{"compound": "TaNb5As2P4", "space_group": "Imm2", "system": "+0.5% biaxial strain in the (001) plane", "method": "GGA-PBEsol", "lattice parameter along the a axis [Å]": 3.371, "lattice parameter b [Å]": 3.374, "cell parameter along the c axis [Å]": 34.07, "theoretical density [g/cm3]": 7.878, "mean nearest-neighbour distance [Å]": 2.536, "shortest Nb nearest-neighbour distance [Å]": 2.513}